First-principles data

PET-OMat-S (machine-learned potential) gives RuZn₆ (space group No. 225) a B0 of 105 GPa.
PBEsol gives BaSrAl₄Ge₄ (space group No. 65) a B0 of 51 GPa.